Calculated properties

Mg3Zn2O5 in C2/m by rigid-ion Morse (force field) => GH 105.4 GPa, modulus of elasticity (Hill average) 263.8 GPa, VRH Poisson's ratio 0.251, longitudinal wave velocity of the polycrystalline aggregate 7.926 km/s, polycrystalline transverse sound velocity 4.571 km/s, elastic Debye temperature θD 717.6 K
hexagonal PbTe₂Zn in P6₃mc by PET-OMat-S+D3(BJ) (machine-learned potential) => GH 10.16 GPa, modulus of elasticity (Hill average) 26.77 GPa, C11 52.89 GPa, C12 21.65 GPa, C13 12.26 GPa, C33 31.58 GPa